formula; symmetry; case; method; remark; A_iso(⁶⁹Ga) [MHz]; dipolar hyperfine coupling T(⁶⁹Ga) (A∥ = A_iso + 2T) [MHz]
wurtzite GaN; P63mc; Sc on Ga's site next to a vacancy of Ga, charge -2, spin 1/2, about C1 symmetry, nucleus: Ga with 4 N at 1.92 to 1.96 Å, 1.92 Å from the atom with the most spin, the lower in isotropic coupling's size of 2 such; r²SCAN on HSE06 geometries; "the isotropic part lacks core polarization; in a test radical the isotropic part was over 25% off the all-electron value"; -102; 1.11